PaO2 (space group Fm-3m) by r²SCAN+SOC → density of states within about 0.2 eV of the Fermi level 0.889 states/eV per atom, mean Fermi velocity 1.766 10⁵ m/s
Al8HfSc3 (space group Cm), neutral Hf_{Sc} (next to 12 Al and 4 Sc), 36-atom cell, chemical potentials of the pure elements by DFT (PBEsol) → defect formation energy 0.2 eV
InTi3 (space group Fm-3m), neutral N_{i}, supercell size: 32 atoms, chemical potential limit: Ti-rich by BEEF-vdW (remark: doubtful: it includes the strain energy of another functional's geometry) → defect formation energy -2.2 eV
Co6Fe5Mn (space group C2/m), Pt_{Co} (next to 6 Fe and 2 Mn), substitution level 1/12 by DFT (PBEsol) → density of states within about 0.4 eV of the Fermi level 0.809 states/eV per atom, spin polarisation near the Fermi level -52.77 %, net spin moment of the cell 53.39 μB, largest spin moment on one atom 3.072 μB
YSeO3F (space group P2_1/m), (010) surface, t_film = 7.0 Å by DFT (PBEsol) → computed smallest direct gap 4.179 eV
ReRb2I6 (space group Fm-3m), (111) surface, t_film = 19.4 Å by HSE12 (remark: not the ground state) → net moment 0.3 μB per atom
Au3Ag (space group P63/mmc), (0001) surface, 7.2 Å film by DFT (PBEsol) → work function 5.3 eV
PtB (space group I4/mmm) by HSE06 hybrid DFT → computed band gap 0.0 eV
AlZn2Rh3 (space group Cmmm), (010) surface, t_film = 18.9 Å by DFT (PBEsol) → surface energy 2.2 J/m²
TiW2SiC4 (space group P3m1) by r2SCAN meta-GGA → density of states within about 0.2 eV of the Fermi level 0.463 states/eV per atom
Cd3AgPS6 (space group Cc), neutral Li_{i}, 44-atom cell, chemical potentials of the pure elements by TM (remark: doubtful: it includes the strain energy of another functional's geometry) → defect formation energy -0.6 eV
CdAt3 (space group C2), I substituting for At (site 1 of 4), 1 in 24 by r²SCAN+rVV10 → computed widest gap near the Fermi level 1.736 eV, computed gap between filled and empty levels 1.736 eV
Y2Ni12P7 (space group P-6), S substituting for P (3-fold site), 1 in 14 by r2SCAN meta-GGA → lattice constant a 9.001 Å, lattice constant c 3.682 Å, mean distance from the doped site to its 3 nearest neighbours 2.247 Å, change in volume per atom 0.847 %
ZnGeO3 (space group Pnma), (100) surface, 5.1 Å film by HSE12s → ionization potential 7.6 eV
W4TaSi10 (space group I4/mmm), Re_{W} (site 1 of 2), dopant: Re, 25% by r2SCAN meta-GGA → lattice constant a 3.218 Å, lattice constant c 39.18 Å, mean distance from the doped site to its 10 nearest neighbours 2.614 Å, change in volume per atom -0.650 %
Ag4Zn2Al (space group Cmmm), Si substituting for Al, 1 in 4 by DFT (PBEsol) (remark: doubtful) → density of states within about 0.4 eV of the Fermi level 0.270 states/eV per atom
Hf2Zr2SnS10 (space group C2/m) by DFT-LDA (remark: doubtful: it includes the strain energy of another functional's geometry) → energy of formation -1.5 eV per atom
Ag2SiTe3 (space group Cc), (010) surface, 19.9 Å film by r2SCAN meta-GGA → computed smallest direct gap 0.990 eV
MoSeTe (space group P6_3mc) by DD-RSH-CAM → computed widest gap near the Fermi level 1.105 eV, computed gap between filled and empty levels 1.105 eV
ordered ZnSe0.5Te0.5 (space group I-42m) by HSE06 hybrid DFT → computed band gap 2.1 eV [lab value: ZnSe0.5Te0.5 (alloy, F-43m): band gap = 2.12 eV]
InNi3Mg2 (space group P6_3/mmc) by DFT (PBEsol) → computed band gap 0.0 eV
AlSc2Y (space group P4/mmm), Hf_{Y}, substitution level 1/8 by PET-MAD-S 1.6 (machine-learned potential) → substitution energy 0.1 eV
beta-WP2, Al_{W}, substitution level 1/12 by HSE06 hybrid DFT → density of states within about 0.4 eV of the Fermi level 0.139 states/eV per atom
La2Ni3Si2 (space group C2/m), (001) surface, 17.8 Å film by WC (remark: doubtful: it includes the strain energy of another functional's geometry) → surface energy 1.8 J/m²
Os2GdSi2 (space group I4/mmm) by r2SCAN meta-GGA → net moment 1.4 μB per atom
TaZrC2 (space group P4/nmm), (100) surface, t_film = 8.0 Å by DFT (PBEsol) → surface energy 3.4 J/m²
NbAlO4 (space group F-43m), neutral Al_{Nb}, 24-atom cell, chemical potentials of the pure elements by r2SCAN meta-GGA → defect formation energy 5.5 eV
Al8Cu4RhCo3 (space group Imm2) by PET-OMat-S (machine-learned potential) → transverse speed of sound in a polycrystal 3.556 km/s, elastic Debye temperature 504.0 K
Li4H16As3PC4O12 (space group P1) by rVV10 (remark: doubtful: the cell isn't fully relaxed) → energy of mixing from LiH4PCO3 and LiH4AsCO3 in the P21/c structure 0.564 meV/atom
Pt2IrB2 (space group C2/m), (001) surface, t_film = 10.8 Å by r2SCAN meta-GGA → mean distance to the nearest neighbour 2.068 Å, distance between the film's outermost nuclei 9.510 Å, shortest distance between two atoms 2.004 Å
ZrPdSn (space group Pnma), (010) surface, 6.8 Å film by rev-vdW-DF2 → work function 4.6 eV
Rh5ZrSc4 (space group P4/mmm), (101) surface, t_film = 12.4 Å by r²SCAN+SOC → computed band gap 0.0 eV